{"formula": "titanium aluminum carbide Ti2AlC", "sg": "P6_3/mmc", "case": "Cl bound to the Al vacancy, chlorine with 6 Ti and 6 Al in its coordination shell", "xc": "RPBE on rescaled r2SCAN geometries", "remark": "not checked against measurements", "ZPE-uncorrected E_bind(Cl_i–vacancy) with attraction taken as positive [eV]": 3.44, "energy released when the vacancy captures an interstitial Cl atom (positive if exothermic, with r²SCAN zero-point correction) [eV]": 3.46}
{"formula": "NbN", "sg": "P-6m2", "case": "Cl trapped at a vacancy of N, Cl next to 6 Nb and 8 N", "xc": "r2SCAN+rVV10 on rescaled r2SCAN geometries", "remark": "not checked against measurements; the small cell strains the interstitial, raising its energy", "ZPE-uncorrected E_bind(Cl_i–vacancy) with attraction taken as positive [eV]": 8.45, "energy released when the vacancy captures an interstitial Cl atom (positive if exothermic, with r²SCAN zero-point correction) [eV]": 8.45}